First-principles data

When the cleavage of the Ge–Ge bond in the Ge cluster model Ge(GeH3)(OH)2-GeH3 by aqueous HF2⁻ (with 3 extra explicit water molecules and 1 M etchant, via an associative route) is calculated with B3LYP-D4/C-PCM (remark: this method missed its lab check; a lower path may exist; ωB97M-V's barriers for Ge and SiGe are far above those from measured etch rates), the Gibbs energy rise at 25 °C (between the two points that set ωB97M-V's barrier) is 150.7 kJ/mol.
When Si-Si cleavage by aqueous HF/HCl in silicon modeled as the Si(OH)3-SiH3 cluster (explicit solvation by 3 extra waters, 1 molar etchant in preassociated form, associative channel) is calculated with B3LYP-D4/C-PCM (remark: this method missed its lab check), the Gibbs energy rise at 25 °C (between the two points that set ωB97M-V's barrier) is 107.6 kJ/mol.